Calculations on orthorhombic Hf$_3$MnN (Cmcm, orthorhombic) with PET-OMat-S (machine-learned potential) yield a volume of 16 Å³/atom.
With HSE06+D3(BJ), we obtain for an aluminum substitutional on gallium (Al$_{Ga}$) (next to 1 Ga, 2 Se and 1 Te) in triclinic InGa$_3$TeSe$_3$ (P1, triclinic) (1-in-12 replacement) a calculated widest gap near the Fermi level of 1.267 eV and a calculated gap between filled and empty levels of 1.267 eV.
With HSE06, we obtain for a (101) slab of tetragonal silver aluminium selenide (P4$_2$/m, tetragonal) (film thickness 4.3 Å) an electron affinity of 3.1 eV.
With r2SCAN+SOC, we obtain for orthorhombic Ti$_2$As (Pnma, orthorhombic) a calculated band gap of 0.0 eV.
Calculations on the (010) surface of InAl4As2Sb3 (Cm) (6.4 Å film) with HSE06 yield a surface energy of 0.6 J/m2.
Calculations on the (100) surface of K2MnI5 (I4mm) (8.3 Å film) with r2SCAN yield a surface energy of 0.1 J/m2.
Calculations on elpasolite Rb$_2$NaCuF$_6$ with r2SCAN+SOC yield a largest spin moment on one atom of 1.142 μB and a largest orbital moment on one atom, in size of 0.072 μB.
With PBEsol, we obtain for a (100) slab of monoclinic EuIn$_4$ (C2/m, monoclinic) (film thickness 11.1 Å) a surface energy of 0.7 J/m2.